DFT results

Compound	Space group	Case	Method	Remark	top zone-centre optical mode [cm^-1]
CsLiTeCl6	#149	P = 2 GPa	DFT (r2SCAN)	without LO-TO splitting	328
Bi2S3	C2/m	-	rVV10	doubtful: it relaxed to a cell whose proportions differ from the given one's by over 8%; without LO-TO splitting	252
A15 Mo3Sn	#223	ε_biax = +0.8% in the (110) plane	PET-MAD-S 1.6 (machine-learned potential)	without LO-TO splitting	232
Mo3S3Se2Te	P3m1	-0.8% uniaxial strain along [1-100]	r2SCAN+D3(BJ)	without LO-TO splitting	456
Ga2AlB2N5	#8	-	MACE-MPA-0 (machine-learned potential)	without LO-TO splitting	963
B3AlP3As	Amm2	-	MACE-MPA-0 (machine-learned potential)	without LO-TO splitting	534
NaBiHf2O6	#44	uniaxial ε_[001] = +2%, ε⊥ = 0	DFT (PBEsol)	without LO-TO splitting	772
Pb3CdTe4	Pmmm	-	PET-OMAD-S (machine-learned potential)	without LO-TO splitting	113
CoCu2Pd2	#156	P = 16 GPa	DFT (r2SCAN)	without LO-TO splitting	299
AuCdAlS3	#8	-	SevenNet-0 (machine-learned potential)	without LO-TO splitting	424
V6Nb	#148	-	DFT (r2SCAN)	without LO-TO splitting	256
HfTi2N2	#71	-	HISS	without LO-TO splitting	641